Calculated properties

clean W(110), ordered monolayer of the thiol C12H23F3S (R-SH → RS* + ½ H2, R = 12,12,12-trifluorododecyl), 4.04 molecules per nm², 2 per cell by BEEF-vdW on rev-vdW-DF2 geometries (remark: not checked against measurements) → SAM formation energy per molecule vs the unfunctionalized surface and gas-phase precursor (negative if exothermic) -2.95 eV, bare-surface work function Φ0 5.07 eV
a single Au adatom at a B step (with a triangular microfacet) of Au(111) by PBEsol (remark: the same calculation in r2SCAN+rVV10 missed its lab check on barriers) → upper-terrace diffusion barrier (hopping) 0.119 eV, barrier to adatom hopping along the ascending step edge, on the lower terrace side 0.411 eV, activation energy for hopping down over the step edge, starting at the upper edge 0.312 eV, Schwoebel barrier for hopping over the step edge (descent saddle less terrace saddle) 0.022 eV, activation energy for step descent via the exchange mechanism, starting at the upper edge 0.380 eV, EES (exchange), descent saddle relative to terrace saddle 0.091 eV
gas-phase dissociation Zr(OiPr)3⁻ → Zr(OiPr)2 + OiPr⁻ by ωB97M-V//ωB97X-D3(BJ) (remark: not checked against measurements; a ground state's spin is unsure; spin-contaminated) → D(0 K) 3.74 eV
diamond cubic Si (space group Fd-3m), O–Li defect pair (O_i–Li_i), charge +1, Cs symmetry, local vibrational mode: the highest of 4 by HSE06 at r²SCAN's lattice → harmonic mode frequency ω (64-site supercell, Brillouin zone sampled at one point) 1056 cm-1